Ba₃BiO (Pm3̄m, No. 221) | PBEsol + SOC | superconducting gap parameter Δ: 0.023 meV | London length λ_L: 69 nm | superconducting coherence length: 3300 nm | phonon-enhanced Sommerfeld coefficient: 9.0 mJ/(K² mol of formula units) | spin-summed Fermi-level DOS: 0.55 per eV per atom | plasma frequency: 3.4 eV
B2 ScAg (Pm3̄m, No. 221) | r2SCAN meta-GGA | superconducting gap parameter Δ: 0.027 meV | London length λ_L: 44 nm | superconducting coherence length: 3100 nm | phonon-enhanced Sommerfeld coefficient: 4.5 mJ/(K² mol of formula units) | spin-summed Fermi-level DOS: 0.68 per eV per atom | plasma frequency: 5.4 eV